DFT results

Calculations on ordered Mg0.25Zn0.75O [Pmn2_1] (ion: Cu, by: interstitial, directions: 3) with HSE06 (on a learned potential's structures, which DFT didn't relax again where its forces were small, with any size correction from that potential's own relaxations, and in HSE06's lattice) (remark: here with no correction for the supercell's size) yield a migration barrier for interstitial Cu in all three directions, by HSE06 of 0.70 eV.